Relaxed structures from a DFT study of the reaction O-WCl4* + H2O → O-WCl3(OH)* + HCl (co-reactant's ligand exchange; following O-H* + WCl5 → O-WCl4* + HCl; the grafted W is bonded to one O of the surface) on hydroxylated α-Al2O3(0001), with 15.3 bridging OH per nm²

They can include metastable forms and reference structures, such as a clean host or a free molecule. Learned potentials proposed many of the starting structures, and made any amorphous part.

A slab (Al49Cl4H22O85W, net moment 1 μB), relaxed in r2SCAN+rVV10 with the first 35 atoms held:
161
Lattice="12.5758 0 0 -6.2879 10.891 0 0 0 25" pbc="T T F"
Al 0.001 0 6
Al 8.085 1.556 6
Al 3.594 3.112 6
Al -0.897 4.668 6
Al 7.187 6.224 6
Al 2.696 7.78 6
Al -1.796 9.335 6
O 11.002 0.59 6.137
O 1.299 1.069 6.137
O 3.871 1.453 6.137
O 6.511 2.146 6.137
O 9.383 2.625 6.137
O -0.621 3.009 6.137
O 2.019 3.702 6.137
O 4.892 4.181 6.137
O 7.464 4.565 6.137
O -2.472 5.258 6.137
O 0.401 5.737 6.137
O 2.972 6.121 6.137
O 5.612 6.814 6.137
O -4.091 7.293 6.137
O -1.519 7.677 6.137
O 1.121 8.369 6.137
O 3.994 8.848 6.137
O 6.565 9.233 6.137
O -3.37 9.925 6.137
O -0.498 10.404 6.137
O 2.074 10.789 6.137
Al 5.391 1.038 7.002
Al 0.899 2.594 7.002
Al 8.984 4.149 7.002
Al 4.492 5.705 7.002
Al 0.001 7.261 7.002
Al -4.491 8.817 7.002
Al 3.594 10.373 7.002
Al 2.696 0.517 7.277
Al 10.778 2.075 7.28
Al 6.292 3.631 7.281
Al 1.796 5.187 7.278
Al -2.695 6.743 7.282
Al 5.392 8.299 7.283
Al 0.899 9.858 7.282
O 4.278 0.066 8.277
O 6.791 0.563 8.278
O 9.598 0.935 8.278
O -0.216 1.618 8.279
O 2.299 2.106 8.263
O 5.11 2.488 8.273
O 7.871 3.179 8.281
O 10.384 3.67 8.276
O 0.614 4.046 8.276
O 3.372 4.738 8.292
O 5.889 5.228 8.275
O 8.701 5.601 8.278
O -1.11 6.29 8.278
O 1.404 6.788 8.284
O 4.199 7.15 8.293
O 6.969 7.845 8.276
O -3.091 8.34 8.274
O -0.276 8.713 8.287
O 2.471 9.403 8.288
O 4.989 9.894 8.277
O -4.776 10.267 8.275
Al 3.602 3.093 9.137
Al -0.901 4.665 9.149
Al 8.088 1.561 9.159
Al 7.189 6.224 9.152
Al 2.692 7.79 9.155
Al -1.798 9.339 9.153
Al 6.288 10.881 9.155
Al 5.399 1.038 9.616
Al 0.88 2.564 9.591
Al 8.983 4.155 9.618
Al 4.498 5.706 9.616
Al -0.007 7.276 9.611
Al -4.49 8.822 9.611
Al 3.593 10.388 9.617
O 2.212 3.538 10.413
O 8.359 0.132 10.461
O 11.191 0.49 10.466
O 1.115 0.957 10.46
O 3.88 1.674 10.464
O 6.699 2.042 10.471
O 9.207 2.53 10.473
O -0.606 3.249 10.465
O 4.708 4.072 10.455
O 7.462 4.794 10.462
O -2.276 5.156 10.462
O 0.237 5.654 10.458
O 2.93 6.357 10.518
O 5.797 6.706 10.457
O 8.297 7.191 10.458
O -1.528 7.906 10.453
O 1.304 8.232 10.528
O 3.813 8.741 10.452
O 6.565 9.458 10.458
O -3.183 9.819 10.46
O -0.678 10.3 10.463
Al 1.816 5.075 11.238
Al 2.7 0.521 11.393
Al 10.796 2.095 11.405
Al 6.296 3.636 11.403
Al -2.705 6.755 11.385
Al 5.415 8.303 11.394
Al 0.895 9.873 11.404
Al 12.557 0.023 11.73
Al 8.071 1.587 11.737
Al 3.593 3.129 11.717
Al -0.911 4.73 11.733
Al 7.167 6.246 11.727
Al 2.728 7.858 11.735
Al -1.816 9.362 11.724
O 0.671 4.388 12.522
O 3.131 4.697 12.516
O 4.24 7.33 12.541
O 6.929 0.46 12.605
O 9.618 1.124 12.573
O -0.405 1.554 12.624
O 2.428 2.031 12.585
O 5.109 2.678 12.584
O 7.662 3.108 12.629
O -2.005 3.584 12.619
O 6.021 5.127 12.584
H 3.876 5.315 12.594
O 8.709 5.769 12.558
O -1.337 6.252 12.604
O 6.772 7.769 12.617
O -2.957 8.242 12.598
O -0.271 8.87 12.553
O 2.285 9.373 12.583
O 5.128 9.789 12.579
O -4.762 10.447 12.559
O -2.22 10.885 12.621
H 4.822 0.605 12.663
H 0.375 2.13 12.652
H 8.401 3.738 12.663
H -0.662 6.945 12.665
H 7.525 8.382 12.655
H 3.026 9.999 12.651
O 1.762 6.95 13.365
H 7.239 0.182 13.472
H 9.78 1.33 13.494
H 2.745 1.786 13.458
H 5.27 2.913 13.498
H -1.649 3.335 13.475
H 0.881 4.477 13.456
H 6.292 4.912 13.478
H 8.901 5.978 13.472
H 4.4 7.505 13.473
H -2.617 7.986 13.459
H -0.139 9.052 13.49
H 5.361 9.54 13.476
H -4.579 10.623 13.481
W 1.811 6.931 15.094
Cl 3.433 8.635 15.457
Cl 0.271 5.232 15.555
Cl 3.535 5.392 15.55
Cl 0.154 8.527 15.642
O 1.91 6.979 17.454
H 2.722 6.502 17.673
H 2.052 7.896 17.721

A slab (Al49Cl4H22O85W, net moment 1 μB), relaxed in r2SCAN+rVV10 with the first 35 atoms held:
161
Lattice="12.5758 0 0 -6.2879 10.891 0 0 0 25" pbc="T T F"
Al 0.001 0 6
Al 8.085 1.556 6
Al 3.594 3.112 6
Al -0.897 4.668 6
Al 7.187 6.224 6
Al 2.696 7.78 6
Al -1.796 9.335 6
O 11.002 0.59 6.137
O 1.299 1.069 6.137
O 3.871 1.453 6.137
O 6.511 2.146 6.137
O 9.383 2.625 6.137
O -0.621 3.009 6.137
O 2.019 3.702 6.137
O 4.892 4.181 6.137
O 7.464 4.565 6.137
O -2.472 5.258 6.137
O 0.401 5.737 6.137
O 2.972 6.121 6.137
O 5.612 6.814 6.137
O -4.091 7.293 6.137
O -1.519 7.677 6.137
O 1.121 8.369 6.137
O 3.994 8.848 6.137
O 6.565 9.233 6.137
O -3.37 9.925 6.137
O -0.498 10.404 6.137
O 2.074 10.789 6.137
Al 5.391 1.038 7.002
Al 0.899 2.594 7.002
Al 8.984 4.149 7.002
Al 4.492 5.705 7.002
Al 0.001 7.261 7.002
Al -4.491 8.817 7.002
Al 3.594 10.373 7.002
Al 2.696 0.516 7.277
Al 10.778 2.075 7.28
Al 6.292 3.631 7.281
Al 1.796 5.186 7.278
Al -2.695 6.743 7.283
Al 5.393 8.299 7.284
Al 0.898 9.858 7.282
O 4.279 0.065 8.275
O 6.792 0.563 8.276
O 9.599 0.934 8.277
O -0.216 1.618 8.28
O 2.297 2.108 8.262
O 5.111 2.489 8.271
O 7.871 3.18 8.28
O 10.384 3.67 8.275
O 0.615 4.047 8.276
O 3.372 4.739 8.29
O 5.889 5.229 8.276
O 8.701 5.601 8.279
O -1.109 6.29 8.28
O 1.404 6.787 8.286
O 4.198 7.149 8.293
O 6.969 7.844 8.278
O -3.09 8.34 8.275
O -0.276 8.712 8.286
O 2.472 9.402 8.287
O 4.989 9.893 8.277
O -4.776 10.266 8.275
Al 3.602 3.094 9.132
Al -0.903 4.664 9.148
Al 8.088 1.561 9.158
Al 7.189 6.224 9.156
Al 2.691 7.79 9.151
Al -1.797 9.34 9.153
Al 6.29 10.881 9.156
Al 5.399 1.039 9.616
Al 0.883 2.565 9.592
Al 8.981 4.155 9.619
Al 4.499 5.705 9.615
Al -0.008 7.275 9.613
Al -4.489 8.821 9.613
Al 3.594 10.388 9.615
O 3.871 1.67 10.448
O 2.214 3.545 10.416
O 3.816 8.737 10.448
O 8.361 0.133 10.458
O 11.191 0.487 10.468
O 1.115 0.958 10.46
O 6.702 2.043 10.466
O 9.211 2.53 10.47
O -0.605 3.248 10.463
O 4.702 4.075 10.456
O 7.46 4.793 10.466
O -2.277 5.154 10.461
O 0.238 5.653 10.463
O 2.929 6.349 10.525
O 5.796 6.704 10.461
O 8.296 7.19 10.461
O -1.524 7.907 10.458
O 1.301 8.236 10.528
O 6.566 9.457 10.46
O -3.184 9.819 10.46
O -0.677 10.301 10.461
Al 1.814 5.076 11.249
Al 2.699 0.522 11.404
Al 10.798 2.093 11.403
Al 6.294 3.631 11.416
Al -2.707 6.754 11.389
Al 5.416 8.303 11.396
Al 0.896 9.883 11.407
Al 12.559 0.022 11.731
Al 8.075 1.593 11.734
Al 3.599 3.113 11.701
Al -0.912 4.725 11.73
Al 7.164 6.24 11.734
Al 2.726 7.864 11.723
Al -1.82 9.365 11.722
O 0.67 4.385 12.527
O 4.228 7.334 12.536
O 6.939 0.465 12.606
O 9.621 1.123 12.571
O -0.402 1.554 12.622
O 2.432 2.034 12.583
H 0.386 2.12 12.645
O 5.117 2.669 12.552
O 7.671 3.113 12.625
O -2.004 3.58 12.616
O 3.146 4.687 12.562
O 6.014 5.125 12.594
H 3.901 5.302 12.576
O 8.707 5.768 12.562
O -1.34 6.242 12.599
O 6.768 7.766 12.621
O -2.952 8.239 12.6
O -0.275 8.894 12.574
O 2.299 9.379 12.57
O 5.132 9.787 12.586
H 3.035 10.01 12.636
O -4.763 10.448 12.567
O -2.221 10.885 12.614
H 4.809 0.621 12.666
H 8.41 3.743 12.659
H -0.673 6.939 12.673
H 7.523 8.377 12.665
O 1.665 6.952 13.255
H 7.254 0.206 13.477
H 9.776 1.336 13.492
H 2.748 1.875 13.481
H 5.169 2.81 13.504
H -1.655 3.326 13.474
H 0.9 4.406 13.459
H 6.283 4.864 13.477
H 8.896 5.979 13.477
H 4.418 7.384 13.476
H -2.612 7.991 13.465
H -0.206 9.149 13.498
H 5.408 9.522 13.467
H -4.578 10.663 13.481
H 3.433 3.892 14.396
O 3.795 3.148 14.909
W 1.594 7.029 14.976
Cl -0.599 7.623 15.517
Cl 3.767 6.454 15.632
Cl 0.996 4.893 15.711
Cl 2.141 9.153 15.705
H 3.673 3.413 15.825

A slab (Al49Cl4H22O85W, net moment 1 μB), relaxed in r2SCAN+rVV10 with the first 35 atoms held:
161
Lattice="12.5758 0 0 -6.2879 10.891 0 0 0 25" pbc="T T F"
Al 0.001 0 6
Al 8.085 1.556 6
Al 3.594 3.112 6
Al -0.897 4.668 6
Al 7.187 6.224 6
Al 2.696 7.78 6
Al -1.796 9.335 6
O 11.002 0.59 6.137
O 1.299 1.069 6.137
O 3.871 1.453 6.137
O 6.511 2.146 6.137
O 9.383 2.625 6.137
O -0.621 3.009 6.137
O 2.019 3.702 6.137
O 4.892 4.181 6.137
O 7.464 4.565 6.137
O -2.472 5.258 6.137
O 0.401 5.737 6.137
O 2.972 6.121 6.137
O 5.612 6.814 6.137
O -4.091 7.293 6.137
O -1.519 7.677 6.137
O 1.121 8.369 6.137
O 3.994 8.848 6.137
O 6.565 9.233 6.137
O -3.37 9.925 6.137
O -0.498 10.404 6.137
O 2.074 10.789 6.137
Al 5.391 1.038 7.002
Al 0.899 2.594 7.002
Al 8.984 4.149 7.002
Al 4.492 5.705 7.002
Al 0.001 7.261 7.002
Al -4.491 8.817 7.002
Al 3.594 10.373 7.002
Al 2.696 0.516 7.276
Al 10.778 2.076 7.279
Al 6.291 3.632 7.28
Al 1.796 5.188 7.279
Al -2.695 6.743 7.282
Al 5.392 8.298 7.284
Al 0.899 9.857 7.283
O 4.279 0.066 8.276
O 6.793 0.563 8.279
O 9.597 0.933 8.28
O -0.217 1.616 8.279
O 2.299 2.105 8.261
O 5.11 2.488 8.272
O 7.871 3.18 8.279
O 10.383 3.671 8.274
O 0.614 4.045 8.273
O 3.372 4.739 8.29
O 5.889 5.228 8.273
O 8.7 5.602 8.278
O -1.111 6.291 8.276
O 1.404 6.793 8.289
O 4.198 7.152 8.296
O 6.97 7.845 8.275
O -3.091 8.34 8.272
O -0.274 8.714 8.289
O 2.471 9.402 8.294
O 4.987 9.891 8.28
O -4.776 10.266 8.275
Al 3.601 3.095 9.135
Al -0.901 4.667 9.146
Al 8.089 1.563 9.155
Al 7.187 6.225 9.152
Al 2.694 7.79 9.17
Al -1.799 9.338 9.152
Al 6.289 10.878 9.156
Al 5.398 1.041 9.613
Al 0.88 2.561 9.588
Al 8.983 4.159 9.616
Al 4.498 5.707 9.617
Al -0.005 7.278 9.615
Al -4.49 8.82 9.612
Al 3.594 10.381 9.614
O 2.212 3.533 10.405
O 8.362 0.129 10.472
O 11.188 0.486 10.468
O 1.115 0.954 10.458
O 3.881 1.672 10.463
O 6.7 2.047 10.466
O 9.208 2.53 10.469
O -0.609 3.245 10.456
O 4.706 4.072 10.453
O 7.462 4.794 10.462
O -2.277 5.154 10.46
O 0.235 5.653 10.452
O 2.922 6.348 10.515
O 5.802 6.708 10.45
O 8.302 7.191 10.459
O -1.526 7.906 10.452
O 3.8 8.74 10.471
O 6.564 9.458 10.456
O -3.182 9.816 10.46
O -0.679 10.301 10.457
O 1.308 8.239 10.55
Al 1.811 5.066 11.236
Al 2.701 0.516 11.393
Al 10.801 2.094 11.397
Al 6.292 3.642 11.403
Al -2.699 6.754 11.391
Al 5.413 8.307 11.396
Al 0.883 9.886 11.397
Al -0.013 0.024 11.732
Al 8.076 1.605 11.73
Al 3.589 3.12 11.712
Al -0.912 4.721 11.727
Al 7.171 6.251 11.724
Al -1.812 9.359 11.725
Al 2.708 7.813 11.772
O 0.668 4.376 12.505
O 3.122 4.679 12.518
O 4.253 7.366 12.524
O -0.248 8.9 12.541
H 3.101 10.048 12.508
O 6.919 0.481 12.576
O 9.617 1.124 12.575
O -0.403 1.556 12.618
O 2.423 2.025 12.578
H 0.375 2.136 12.646
O 5.106 2.683 12.588
O 7.661 3.116 12.628
O -2.008 3.575 12.612
O 6.012 5.138 12.576
H 3.878 5.279 12.601
O 8.707 5.769 12.56
O -1.338 6.232 12.602
O 6.777 7.774 12.613
O -2.936 8.237 12.609
O 2.351 9.423 12.604
O 5.133 9.801 12.586
O -4.758 10.442 12.558
O -2.219 10.886 12.615
H 4.816 0.615 12.65
H 8.392 3.756 12.669
H -0.648 6.902 12.706
H 7.532 8.384 12.657
H 0.91 4.426 13.436
O 1.798 6.973 13.356
H 4.467 7.174 13.444
H 7.105 0.271 13.492
H 9.785 1.381 13.482
H 2.719 1.796 13.462
H 5.243 2.947 13.498
H -1.646 3.339 13.47
H 6.256 4.939 13.483
H 8.891 5.987 13.475
H -2.592 7.983 13.472
H -0.184 8.937 13.505
H 5.384 9.503 13.463
H -4.57 10.609 13.482
H 2.466 9.206 14.043
O 2.689 8.831 14.982
W 1.807 6.856 15.134
Cl 4 5.971 15.281
Cl -0.338 7.912 15.385
Cl 0.888 4.774 15.563
H 2.372 9.392 15.698
Cl 2.083 7.434 17.408

A slab (Al49Cl4H22O85W, net moment 1 μB), relaxed in r2SCAN+rVV10 with the first 35 atoms held:
161
Lattice="12.5758 0 0 -6.2879 10.891 0 0 0 25" pbc="T T F"
Al 0.001 0 6
Al 8.085 1.556 6
Al 3.594 3.112 6
Al -0.897 4.668 6
Al 7.187 6.224 6
Al 2.696 7.78 6
Al -1.796 9.335 6
O 11.002 0.59 6.137
O 1.299 1.069 6.137
O 3.871 1.453 6.137
O 6.511 2.146 6.137
O 9.383 2.625 6.137
O -0.621 3.009 6.137
O 2.019 3.702 6.137
O 4.892 4.181 6.137
O 7.464 4.565 6.137
O -2.472 5.258 6.137
O 0.401 5.737 6.137
O 2.972 6.121 6.137
O 5.612 6.814 6.137
O -4.091 7.293 6.137
O -1.519 7.677 6.137
O 1.121 8.369 6.137
O 3.994 8.848 6.137
O 6.565 9.233 6.137
O -3.37 9.925 6.137
O -0.498 10.404 6.137
O 2.074 10.788 6.137
Al 5.39 1.038 7.002
Al 0.899 2.594 7.002
Al 8.984 4.149 7.002
Al 4.492 5.705 7.002
Al 0.001 7.261 7.002
Al -4.49 8.817 7.002
Al 3.594 10.373 7.002
Al 2.696 0.517 7.278
Al 10.778 2.075 7.279
Al 6.292 3.631 7.281
Al 1.797 5.187 7.279
Al -2.695 6.743 7.282
Al 5.392 8.299 7.283
Al 0.898 9.858 7.282
O 4.278 0.067 8.279
O 6.791 0.563 8.278
O 9.599 0.934 8.278
O -0.216 1.618 8.281
O 2.299 2.107 8.265
O 5.11 2.489 8.274
O 7.871 3.179 8.281
O 10.384 3.669 8.275
O 0.614 4.045 8.276
O 3.372 4.738 8.293
O 5.889 5.228 8.275
O 8.701 5.601 8.277
O -1.111 6.291 8.279
O 1.403 6.789 8.284
O 4.199 7.149 8.291
O 6.969 7.845 8.276
O -3.09 8.341 8.275
O -0.276 8.714 8.288
O 2.47 9.402 8.288
O 4.989 9.894 8.277
O -4.776 10.267 8.276
Al 3.602 3.094 9.14
Al -0.902 4.665 9.149
Al 8.089 1.56 9.159
Al 7.189 6.224 9.151
Al 2.692 7.789 9.153
Al -1.798 9.34 9.156
Al 6.288 10.881 9.156
Al 5.399 1.038 9.618
Al 0.882 2.565 9.592
Al 8.983 4.153 9.617
Al 4.497 5.706 9.615
Al -0.009 7.276 9.611
Al -4.49 8.824 9.612
Al 3.592 10.387 9.617
O 2.214 3.54 10.417
O 3.814 8.738 10.446
O 8.359 0.134 10.459
O 11.19 0.487 10.469
O 1.115 0.957 10.461
O 3.88 1.676 10.466
O 6.7 2.042 10.471
O 9.208 2.53 10.473
O -0.604 3.247 10.467
O 4.708 4.074 10.457
O 7.462 4.793 10.461
O -2.277 5.152 10.456
O 0.237 5.65 10.453
O 2.925 6.357 10.512
O 5.797 6.704 10.458
O 8.296 7.191 10.457
O -1.525 7.911 10.457
O 1.297 8.232 10.534
O 6.564 9.457 10.459
O -3.183 9.821 10.463
O -0.678 10.301 10.469
Al 1.815 5.078 11.238
Al 2.7 0.524 11.393
Al 10.797 2.094 11.405
Al 6.298 3.637 11.4
Al -2.707 6.755 11.378
Al 5.411 8.3 11.394
Al 0.896 9.877 11.409
Al 12.556 0.02 11.731
Al 8.073 1.587 11.737
Al 3.594 3.137 11.722
Al -0.907 4.727 11.732
Al 7.166 6.245 11.726
Al 2.723 7.859 11.731
Al -1.817 9.364 11.731
O 0.674 4.419 12.532
O 3.137 4.709 12.525
O 4.229 7.324 12.527
O 4.065 0 12.623
O 6.936 0.461 12.61
O 9.621 1.124 12.572
O -0.403 1.551 12.625
O 2.424 2.04 12.588
H 0.382 2.12 12.65
O 5.112 2.676 12.581
O 7.664 3.11 12.628
O -2.001 3.582 12.618
O 6.024 5.125 12.59
H 3.882 5.331 12.583
O 8.707 5.767 12.556
O -1.345 6.25 12.573
O 6.769 7.767 12.618
O -2.956 8.24 12.602
O -0.276 8.885 12.586
O 2.305 9.379 12.563
O 5.132 9.783 12.588
H 3.042 10.009 12.631
O -4.761 10.45 12.561
H 4.819 0.612 12.662
H 8.403 3.74 12.661
H -0.674 6.941 12.668
H 7.525 8.376 12.656
H 0.972 4.405 13.448
O 1.699 6.991 13.372
H 7.251 0.179 13.476
H 9.777 1.329 13.494
H 2.735 1.796 13.463
H 5.287 2.892 13.497
H -1.647 3.33 13.475
H 6.329 4.891 13.469
H 8.904 5.985 13.468
H 4.383 7.415 13.473
H -2.606 7.977 13.458
H -0.142 9.148 13.504
H 5.401 9.511 13.468
H -4.576 10.622 13.483
W 1.57 7 15.096
Cl 1.743 4.705 15.537
Cl -0.728 6.826 15.544
Cl 1.295 9.337 15.494
Cl 3.853 7.25 15.664
O 1.527 7.075 17.457
H 0.662 7.433 17.696
H 2.184 7.722 17.741

A slab (Al49Cl3H21O85W, net moment 1 μB), relaxed in r2SCAN+rVV10 with the first 35 atoms held:
159
Lattice="12.5758 0 0 -6.2879 10.891 0 0 0 25" pbc="T T F"
Al 0.001 0 6
Al 8.085 1.556 6
Al 3.594 3.112 6
Al -0.897 4.668 6
Al 7.187 6.224 6
Al 2.696 7.78 6
Al -1.796 9.335 6
O 11.002 0.59 6.137
O 1.299 1.069 6.137
O 3.871 1.453 6.137
O 6.511 2.146 6.137
O 9.383 2.625 6.137
O -0.621 3.009 6.137
O 2.019 3.702 6.137
O 4.892 4.181 6.137
O 7.464 4.565 6.137
O -2.472 5.258 6.137
O 0.401 5.737 6.137
O 2.972 6.121 6.137
O 5.612 6.814 6.137
O -4.091 7.293 6.137
O -1.519 7.677 6.137
O 1.121 8.369 6.137
O 3.994 8.848 6.137
O 6.565 9.233 6.137
O -3.37 9.925 6.137
O -0.498 10.404 6.137
O 2.074 10.789 6.137
Al 5.391 1.038 7.002
Al 0.899 2.594 7.002
Al 8.984 4.149 7.002
Al 4.492 5.705 7.002
Al 0.001 7.261 7.002
Al -4.491 8.817 7.002
Al 3.594 10.373 7.002
Al 2.696 0.517 7.278
Al 10.778 2.075 7.279
Al 6.291 3.631 7.281
Al 1.797 5.187 7.279
Al -2.695 6.743 7.282
Al 5.392 8.299 7.283
Al 0.898 9.857 7.281
O 4.279 0.066 8.279
O 6.791 0.562 8.278
O 9.599 0.934 8.277
O -0.215 1.619 8.279
O 2.299 2.109 8.267
O 5.109 2.489 8.275
O 7.87 3.179 8.28
O 10.383 3.67 8.273
O 0.615 4.046 8.278
O 3.372 4.737 8.292
O 5.888 5.227 8.275
O 8.7 5.601 8.276
O -1.109 6.29 8.28
O 1.403 6.787 8.284
O 4.198 7.15 8.291
O 6.969 7.845 8.276
O -3.09 8.34 8.275
O -0.277 8.713 8.285
O 2.472 9.403 8.285
O 4.99 9.894 8.276
O -4.775 10.267 8.275
Al 3.601 3.098 9.141
Al -0.902 4.664 9.148
Al 8.089 1.56 9.156
Al 7.186 6.224 9.15
Al 2.691 7.789 9.153
Al -1.795 9.337 9.153
Al 6.288 10.883 9.154
Al 5.398 1.037 9.615
Al 0.884 2.571 9.595
Al 8.982 4.154 9.614
Al 4.492 5.708 9.618
Al -0.004 7.273 9.613
Al -4.49 8.821 9.609
Al 3.593 10.386 9.615
O 2.211 3.546 10.432
O 3.814 8.739 10.448
O 8.36 0.133 10.458
O 11.19 0.487 10.465
O 1.117 0.959 10.46
O 3.879 1.674 10.464
O 6.698 2.042 10.469
O 9.205 2.529 10.469
O -0.611 3.245 10.46
O 4.704 4.074 10.462
O 7.461 4.793 10.46
O -2.279 5.152 10.455
O 0.239 5.651 10.468
O 2.93 6.349 10.516
O 5.799 6.706 10.455
O 8.297 7.19 10.457
O -1.522 7.907 10.458
O 1.302 8.242 10.517
O 6.566 9.46 10.456
O -3.182 9.817 10.461
O -0.677 10.3 10.468
Al 1.81 5.085 11.281
Al 2.7 0.518 11.388
Al 10.792 2.09 11.401
Al 6.296 3.637 11.397
Al -2.706 6.749 11.381
Al 5.414 8.307 11.39
Al 0.9 9.875 11.404
Al 12.559 0.026 11.729
Al 8.071 1.59 11.732
Al 3.592 3.124 11.721
Al -0.913 4.715 11.726
Al 7.164 6.247 11.724
Al 2.721 7.853 11.727
Al -1.818 9.359 11.725
O 0.652 4.344 12.539
O 4.243 7.343 12.525
O 6.936 0.461 12.611
O 9.615 1.121 12.57
O -0.409 1.554 12.622
O 2.439 2.019 12.6
O 5.115 2.67 12.579
O 7.661 3.111 12.625
O -2.02 3.577 12.609
O 3.139 4.68 12.558
O 6.019 5.127 12.59
H 3.893 5.291 12.603
O 8.703 5.766 12.557
O -1.345 6.236 12.586
O 6.772 7.77 12.616
O -2.951 8.235 12.602
O -0.273 8.885 12.58
O 2.298 9.376 12.575
O 5.134 9.793 12.583
H 3.036 10.004 12.634
O -4.76 10.445 12.558
O -2.218 10.884 12.622
H 4.827 0.602 12.655
H 0.362 2.144 12.653
H 8.403 3.738 12.659
H -0.673 6.928 12.661
H 7.529 8.378 12.656
O 1.676 6.896 13.097
H 2.797 1.73 13.443
H 7.279 0.186 13.466
H 9.78 1.331 13.489
H 5.297 2.896 13.491
H -1.67 3.329 13.468
H 0.849 4.44 13.481
H 6.329 4.892 13.467
H 8.896 5.983 13.469
H 4.45 7.367 13.462
H -2.603 7.972 13.459
H -0.173 9.125 13.505
H 5.403 9.523 13.464
H -4.583 10.629 13.48
W 1.663 6.803 14.838
O 1.262 4.96 15.252
H 2.072 4.446 15.381
Cl 3.833 6.197 15.503
Cl -0.527 7.193 15.496
Cl 2.147 8.882 15.768

A slab (Al49Cl3H21O85W, net moment 1 μB), relaxed in r2SCAN+rVV10 with the first 35 atoms held:
159
Lattice="12.5758 0 0 -6.2879 10.891 0 0 0 25" pbc="T T F"
Al 0.001 0 6
Al 8.085 1.556 6
Al 3.594 3.112 6
Al -0.897 4.668 6
Al 7.187 6.224 6
Al 2.696 7.78 6
Al -1.796 9.335 6
O 11.002 0.59 6.137
O 1.299 1.069 6.137
O 3.871 1.453 6.137
O 6.511 2.146 6.137
O 9.383 2.625 6.137
O -0.621 3.009 6.137
O 2.019 3.702 6.137
O 4.892 4.181 6.137
O 7.464 4.565 6.137
O -2.472 5.258 6.137
O 0.401 5.737 6.137
O 2.972 6.121 6.137
O 5.612 6.814 6.137
O -4.091 7.293 6.137
O -1.519 7.677 6.137
O 1.121 8.369 6.137
O 3.994 8.848 6.137
O 6.565 9.233 6.137
O -3.37 9.925 6.137
O -0.498 10.404 6.137
O 2.074 10.789 6.137
Al 5.391 1.038 7.002
Al 0.899 2.594 7.002
Al 8.984 4.149 7.002
Al 4.492 5.705 7.002
Al 0.001 7.261 7.002
Al -4.491 8.817 7.002
Al 3.594 10.373 7.002
Al 2.696 0.517 7.277
Al 10.778 2.075 7.279
Al 6.291 3.631 7.281
Al 1.797 5.187 7.279
Al -2.694 6.743 7.282
Al 5.392 8.299 7.283
Al 0.899 9.857 7.282
O 4.278 0.066 8.277
O 6.791 0.563 8.277
O 9.599 0.935 8.277
O -0.216 1.619 8.279
O 2.299 2.108 8.265
O 5.109 2.488 8.273
O 7.87 3.18 8.28
O 10.383 3.671 8.276
O 0.614 4.047 8.277
O 3.373 4.738 8.289
O 5.889 5.228 8.275
O 8.701 5.601 8.279
O -1.11 6.289 8.282
O 1.402 6.787 8.285
O 4.199 7.151 8.291
O 6.97 7.845 8.277
O -3.09 8.34 8.275
O -0.277 8.712 8.285
O 2.473 9.403 8.286
O 4.99 9.894 8.277
O -4.776 10.267 8.275
Al 3.601 3.098 9.138
Al -0.901 4.664 9.15
Al 8.088 1.56 9.156
Al 7.187 6.224 9.152
Al 2.691 7.788 9.155
Al -1.796 9.338 9.152
Al 6.289 10.882 9.154
Al 5.397 1.038 9.614
Al 0.884 2.568 9.593
Al 8.982 4.156 9.616
Al 4.494 5.707 9.616
Al -0.004 7.274 9.613
Al -4.49 8.821 9.611
Al 3.593 10.385 9.615
O 2.211 3.546 10.419
O 8.36 0.134 10.458
O 11.19 0.488 10.465
O 1.115 0.958 10.46
O 3.878 1.673 10.462
O 6.698 2.042 10.469
O 9.205 2.53 10.469
O -0.609 3.246 10.46
O 4.707 4.073 10.455
O 7.462 4.794 10.462
O -2.277 5.152 10.466
O 0.237 5.653 10.472
O 2.932 6.353 10.512
O 5.798 6.706 10.458
O 8.298 7.19 10.461
O -1.524 7.903 10.459
O 1.303 8.243 10.515
O 3.815 8.74 10.453
O 6.565 9.459 10.458
O -3.183 9.817 10.461
O -0.679 10.301 10.462
Al 1.814 5.084 11.27
Al 2.699 0.519 11.393
Al 10.793 2.09 11.395
Al 6.294 3.637 11.399
Al -2.705 6.75 11.389
Al 5.413 8.306 11.395
Al 0.898 9.877 11.401
Al 12.558 0.025 11.729
Al 8.07 1.591 11.732
Al 3.59 3.123 11.715
Al -0.908 4.716 11.732
Al 7.165 6.246 11.724
Al 2.72 7.854 11.731
Al -1.819 9.362 11.722
O 0.661 4.341 12.536
O 3.136 4.681 12.531
O 4.24 7.34 12.538
O 6.932 0.463 12.606
O 9.616 1.122 12.568
O -0.407 1.556 12.62
O 2.429 2.023 12.585
H 0.371 2.138 12.641
O 5.111 2.673 12.579
O 7.661 3.111 12.626
O -2.011 3.575 12.619
O 6.019 5.127 12.588
H 3.886 5.293 12.6
O 8.704 5.768 12.564
O -1.334 6.235 12.614
O 6.771 7.769 12.619
O -2.947 8.235 12.604
O -0.273 8.887 12.561
O 2.292 9.376 12.58
O 5.132 9.793 12.585
H 3.031 10.004 12.639
O -4.762 10.444 12.56
O -2.221 10.884 12.62
H 4.821 0.605 12.661
H 8.4 3.74 12.664
H -0.662 6.932 12.655
H 7.525 8.381 12.658
O 1.678 6.897 13.104
H 7.263 0.19 13.466
H 9.774 1.332 13.489
H 2.745 1.782 13.459
H 5.268 2.906 13.494
H -1.629 3.281 13.45
H 0.879 4.423 13.472
H 6.314 4.895 13.471
H 8.875 6.009 13.474
H 4.444 7.388 13.474
H -2.595 7.984 13.463
H -0.177 9.099 13.494
H 5.392 9.531 13.471
H -4.581 10.63 13.481
W 1.664 6.838 14.847
O 0.82 5.167 15.308
H -0.127 5.282 15.472
Cl 3.624 5.77 15.468
Cl -0.396 7.756 15.535
Cl 2.625 8.757 15.748
